With r2SCAN meta-GGA, we obtain for CsPbIrH6 in P3m1 (on the lattice of RbPbIrH6) a nearest-neighbor distance averaged over all atoms of 1.882 angstrom and a mean Cs-site bond distance (CN = 9) of 2.888 angstrom.